Calculated properties

RPBE//rev-vdW-DF2 predicts that the reaction cyclo[CCCHCHCHCH]* → cyclo[CCCCHCHCH]* + H* on Ir(211) has a reaction barrier measured from the adsorbed reactant of 1.20 eV. rev-vdW-DF2 gives gaseous Zr(C11H23N2)(C5Me5)(Me)2 (C11H23N2 has SMILES CCN=C([N-]C(C)(C)C)C(C)(C)C) (from the crystal with space group P21/c, 4 formula units per primitive cell, an ordered model of a disordered crystal) a μ of 2.84 D, a mean Zr–N bond distance of 2.286 Å and a mean Zr–C bond distance of 2.484 Å. r2SCAN on r2SCAN+rVV10 geometries predicts that the reaction Y-O + H2O → Y-OH + H-O of one molecule with one Y-O bond in Y2Si2O7 glass (at one 2.39 Å bond picked for a low transition state, with the attacked Y bonded to 8 O, and the leaving O to 1 Si and 2 Y at angles of 92° and 112° to the bond) (remark: the same calculation in r2SCAN+rVV10 missed its lab check on reaction energies; a learned potential made the glass; other bonds change too; the search is unsure in glasses with a metal; the molecule falls apart with no barrier) has a ΔE_r with respect to the isolated gas molecule and the empty glass host (exothermic if < 0) of -1.12 eV. r²SCAN predicts that amorphous InGaZnO4 with one O atom replaced by N (at an O site originally bonded to Ga at 1.93 Å, Zn at 1.95 Å, Ga at 1.97 Å) (remark: a learned potential made the glass; not checked against measurements, and a related check on crystals missed; one site in one model; includes a lasting rearrangement of the glass) has a (-1/+1) CTL above the VBM of 1.10 eV. PBEsol gives Ge on Mg's site in MgO in Fm-3m (neutral) a shortest Ge–O distance around Ge (×6) of 2.22 Å and a Ge–O bond-stretching force constant (6 nearest O neighbours) of 1.3 eV/Å². DD-r2SCAN + one-dimensional multiphonon theory with HSE06 coupling gives interstitial Fe in 4H-SiC in P63mc (net spin 2 μB at charge 0 and 1 μB at charge -1) (remark: from an extrapolated curve; such values missed their lab check badly, and real capture can be far faster) a direct NMP electron capture cross section, 300 K, charge state 0 of 2.7e-15 cm². PBE0-D3(BJ)//ωB97X-D3(BJ) predicts that gaseous BCl2(OEt) (name: dichloro(ethoxy)borane) (remark: not checked against measurements; the ion is at best metastable) has an anion vertical electron detachment energy (VEDE) of 1.64 eV. PBEsol gives Sn-doped monoclinic ZrO2 (P21/c) with 3.12% of cation sites substituted (stress-free, one quasi-random Zr31SnO64 cell) (remark: not checked against measurements) a direction-averaged optical permittivity of 5.30. ωB97M-V//ωB97X-D3(BJ) predicts that gaseous GaMe(SH) (name: methyl(sulfanyl)gallium) (remark: not checked against measurements) has an IE_v of 7.64 eV, an ionization energy (adiabatic) of 6.58 eV, a vertical electron affinity of 1.17 eV, an electron affinity (adiabatic) of 1.69 eV and an anion vertical electron detachment energy (VEDE) of 2.03 eV. HSE06 on r2SCAN+rVV10 geometries gives GaN (wurtzite), Ca content 16.7% and Ge content 16.7% of cation sites (stress-free, one quasi-random Ga32Ca8Ge8N48 cell, lowest unconstrained path found for polarization reversal in 48 formula units) (remark: not checked against measurements) a polarization reversal barrier of 75.9 meV per formula unit. transition-state theory on HSE06-D3(BJ)//r2SCAN+rVV10 predicts that the reaction Si-H* + MoO2Cl2 → Si-MoO2Cl* + HCl (ligand exchange on a hydrogen-ended surface) on H:Si0.5Ge0.5(100)-2×1 (two H per dimer, one on each atom) (1.22 nm² cell) (remark: not checked against measurements; one random arrangement of the alloy) has a log10 of the surface reaction rate constant in s⁻¹, starting from the adsorbed state, at 300 °C of 2.9 and a log10 of the surface reaction rate constant in s⁻¹, starting from the adsorbed state, at 400 °C of 4.4. r2SCAN-D4/SMD//B3LYP-D4 with no outer waters gives the aqueous conversion of [Ba(C2H4O7P2)(H2O)6]²⁻ (distorted capped square antiprismatic, singlet, ligand bound by 3 phosphoryl O, protonated at alcohol O) to [Ba(C2H5O7P2)(OH)(H2O)6]²⁻ (tricapped trigonal prismatic, singlet, ligand bound by 2 phosphoryl O, protonated at alcohol O and phosphoryl O) (balanced by liquid water; ligand, in any protonation state: 1-hydroxyethane-1,1-diphosphonate) (remark: not checked against measurements) a ΔG°(25 °C) of 16.4 kJ mol⁻¹.